Computed values

TaH (Cccm), (110) slab, outermost layer a half layer of TaH₂, subsurface Ta by r²SCAN => workfunction 4.10 eV
Ag₃SbO₄ (P4₁22), (100) slab, outermost layer Ag, subsurface 2 O, from the bulk band edges by HSE => VBM depth below vacuum 6.14 eV
ScₓSr₁₋ₓGe (x = 0.5) (Cmcm), chemically disordered alloy by r²SCAN => alloy formation energy relative to the end members 146.4 meV per atom, mixing enthalpy interaction parameter 1.171 eV per shared site, density 4.87 g cm⁻³, departure of the cell volume from Vegard's law (positive if larger) 0.4 %
Cu2CdGeSe2S2 (Fmm2), Sb on Ge's site by HSE => (0/+) defect level above the top of the valence band 0.86 eV, (0/+) defect level below the bottom of the conduction band 0.36 eV, (−/0) defect level above the top of the valence band 1.16 eV, (−/0) defect level below the bottom of the conduction band 0.06 eV
Nb2Pd3Se8 (Pbam), Nb on Pd's site, site 4g at 0.14 0.28 0 by HSE => (0/+) defect level above the top of the valence band 0.88 eV, (0/+) defect level below the bottom of the conduction band 0.13 eV
RuSi₄P₄ (P1), S incorporated on the P sublattice, Wyck. 1a, frac. coords. 0.16 0.02 0.32, most defect-favoring growth limit by r2SCAN with HSE06 band edges (remark: further charges may be stable) => formation energy ΔEf with the Fermi level at the center of the bandgap 0.77 eV
Sr2InNbO6 (P21/c), Cr on Nb's site by r2SCAN with HSE06 band edges (remark: further charges may be stable) => (0/+) defect level above the top of the valence band 1.58 eV, (0/+) defect level below the bottom of the conduction band 3.69 eV
YMgAlSe₄ (Imma), Er incorporated on the Y sublattice, under the most favorable growth conditions for the defect by r2SCAN+rVV10 with HSE06 band edges => defect formation energy at the valence band maximum (q = 0) 0.01 eV
K₂LiInAs₂ (Cmce), Li vacancy, under the most favorable growth conditions for the defect by r2SCAN+rVV10 with HSE06 band edges => formation energy ΔEf with the Fermi level at the center of the bandgap 0.43 eV
scheelite-type BaWO₄ (I4₁/a), Ta incorporated on the W sublattice by HSE (remark: further charges may be stable) => (−/+) defect level above the top of the valence band 1.66 eV, (−/+) defect level below the bottom of the conduction band 4.65 eV
NiO (Fm3̄m) by r2SCAN+U => energy above the hull (EAH) 0.0 meV per atom, density 6.78 g cm⁻³; vs experiment: density = 6.72 g/cm³ (298 K)
LiErO2 (I41/amd), (101) surface, ending in Li over O, from the bulk band edges by r²SCAN (remark: 4f levels left out) => VBM depth below vacuum 5.90 eV
Hg₂Cd₃SeS₄ (I4̄m2), (001) slab, outermost layer a half layer of Hg, subsurface Se, from the bulk band edges by r2SCAN+rVV10 => electron affinity (EA) 5.01 eV
dolomite CaMg(CO3)2 (R-3), F on O's site by r2SCAN with HSE06 band edges => number of unpaired electrons (q = +1) 0.00, number of unpaired electrons (q = 0) 1, number of unpaired electrons (q = -1) 0.00
CaF2 (Fm-3m), O on F's site next to a vacancy of Ca by HSE (remark: O_F–v_Ca(+1) can rearrange into a lower defect; the host may rearrange around O_F–v_Ca(+1); O_F–v_Ca can rearrange into a lower defect; the host may rearrange around O_F(+1); the host may rearrange around v_Ca(0)) => association energy for O_F• + V_Ca× ⇌ (O_F–V_Ca)• (energy cost of separating the pair) 3.02 eV
Sr₂Bi₂O₂S₃ (C2/m), F incorporated on the O sublattice by r2SCAN with HSE06 band edges => number of unpaired electrons (q = +1) 0.00, number of unpaired electrons (q = 0) 1, number of unpaired electrons (q = -1) 0.00
LiMgAsO₄ (Pnma), (101) slab, outermost layer a half layer of Li, subsurface 2 O by r²SCAN => filled surface-state level above Ev 0.37 eV, average surface stress (fxx + fyy)/2 (positive in tension) -0.5 N/m
ZnBe₃Te₄ (P4̄3m), native Te interstitial, under the most favorable growth conditions for the defect by r2SCAN with HSE06 band edges (remark: further charges may be stable) => formation energy ΔEf with the Fermi level at the center of the bandgap 3.57 eV
cubic Sc₂O₃, complex of Si incorporated on the Sc sublattice and the O vacancy by HSE => metastable (0/+) defect level above the top of the valence band 4.85 eV, metastable (0/+) defect level below the bottom of the conduction band 0.84 eV, metastable (−/0) defect level above the top of the valence band 4.66 eV, metastable (−/0) defect level below the bottom of the conduction band 1.03 eV, metastable (2−/−) defect level above the top of the valence band 5.41 eV, metastable (2−/−) defect level below the bottom of the conduction band 0.29 eV
CdZn3Se4 (Amm2), interstitial Zn, in the growth that favours it most by r2SCAN+rVV10 with HSE06 band edges (remark: further charges may be stable) => formation energy ΔEf with the Fermi level at the center of the bandgap 1.38 eV
DyAgPb (P6₃mc), (0001) slab, outermost layer a half layer of Dy, subsurface Ag by r²SCAN => workfunction 2.58 eV
Mg₂ZnTe₃ (Cc), Mg vacancy, Wyck. 4a, frac. coords. 0 0.08 0, most defect-favoring growth limit by r2SCAN+rVV10 with HSE06 band edges => formation energy ΔEf with the Fermi level at the center of the bandgap 1.04 eV
Bi₂ZnZrO₆ (R3), N incorporated on the O sublattice, 9b position, fractional coordinates 0.1, 0.73, 0.28, optimal growth conditions for forming the defect by r2SCAN with HSE06 band edges => defect formation energy at the valence band maximum (q = +1) 2.34 eV, defect formation energy at the valence band maximum (q = 0) 3.46 eV, defect formation energy at the valence band maximum (q = -1) 4.90 eV
HoCuS₂ (Pnma), Cl incorporated on the S sublattice, crystallographic site 4c, frac. coords. [0.3, 0.25, 0.26] by r2SCAN with HSE06 band edges (remark: further charges may be stable; 4f levels left out) => (−/+) defect level above the top of the valence band 2.56 eV, (−/+) defect level below the bottom of the conduction band 0.07 eV
ordered Hf₀.₅Zr₀.₅O₂ (Pc), complex of Sr incorporated on the Hf sublattice and Sr incorporated on the Hf sublattice, modeled as an ordered alloy by r²SCAN (remark: the host may rearrange around Sr_Hf–Sr_Hf(+1); a lower state of Sr_Hf–Sr_Hf(+1) may be missing; the host may rearrange around Sr_Hf–Sr_Hf(0)) => (0/+) defect level above the top of the valence band 0.11 eV
K₂ReOCl₅ (Pnma), (100) slab, outermost layer a half layer of Cl, subsurface Cl, from the bulk band edges by r2SCAN+rVV10 => VBM depth below vacuum 5.60 eV
Zr(HPO4)2·H2O (P21/c), H vacancy, site 4e at 0.31 0.72 0.83 by r2SCAN+rVV10 with HSE06 band edges (remark: further charges may be stable; The perfect crystal gains by a distortion that a defect or a carrier set off in another calculation, so it is probably unstable at 0 K, and these numbers are for the undistorted form) => number of unpaired electrons (q = 0) 1, number of unpaired electrons (q = -1) 0.00
diamond-cubic Si, V_Si-mediated In_Si diffusion, charge state 0, unpaired electrons: 1 by RPA+ on r2SCAN's orbitals (remark: r2SCAN's gap at that k-point is only 0.32 eV in one structure, and the RPA is unsure at small gaps; r2SCAN's own value at that k-point differs by 0.41 eV from that with the cell's usual sampling, so the defect's levels disperse or its state differs; The program warned of lost_moment; this method missed its lab check) => activation energy for 3D migration 2.51 eV
CdS (P6₃mc), Co incorporated on the Cd sublattice, Wyck. 2a, frac. coords. 0 0 0, most defect-favoring growth limit by r2SCAN+rVV10 with HSE06 band edges (remark: further charges may be stable) => defect formation energy at the valence band maximum (q = +1) -0.01 eV, defect formation energy at the valence band maximum (q = 0) 0.19 eV, defect formation energy at the valence band maximum (q = -1) 2.78 eV
Nb₃SBr₇ (P3m1), Br vacancy, 3d site at (0.5, 0.5, 0.23) by HSE => (0/+) defect level above the top of the valence band 1.20 eV, (0/+) defect level below the bottom of the conduction band 0.40 eV
Li₅TaO₅ (C2/m), native Li interstitial by r2SCAN with HSE06 band edges (remark: further charges may be stable) => zero-phonon line energy E_ZPL for capture of a hole by the defect with charge 0 4.62 eV, relaxation energy E_rel (hole capture, initial charge 0) 0.73 eV, mean phonon energy Eph for capture of a hole by the 0 charge state 92 meV, lower bound on the electron–phonon coupling strength (Huang–Rhys S) for hole capture at defect charge 0 8.0, classical hole capture barrier (q = 0) 5.19 eV, peak emission energy Eem for hole capture at charge 0 (if radiative) 3.89 eV
Fe₃B₄ (Immm), (001) slab, outermost layer Fe, subsurface B by r²SCAN => workfunction 4.13 eV